Simulation summary

Within PBEsol, LiPd in No. 187 is found to have an electron-phonon resistivity at 300 K along the direction of highest conductivity of 2.73 uOhm cm, a maximum-to-minimum directional resistivity ratio of 3.52 and an electrical resistivity of a square nanowire 8 nm wide at 300 K of 7.8 uOhm cm.